formula	system	method	remark	shortest bond length Cu-Cu [Å]	longest bond length Cu-Cu [Å]	bond length Cu-C (to the adsorbate) [Å]
bare (100)-oriented copper surface	surface Cu atom (bonded to 8 Cu, and to C of the adsorbate; 0.1 Å above the adsorbate-free surface's top heavy atom; one of 2 alike) beside reacted MgCp2 (split into C5H5Mg (on Cu) and C5H5 (on Cu)), 0.99 nm⁻² coverage	r2SCAN+rVV10	other products may be lower	2.51	2.58	2.18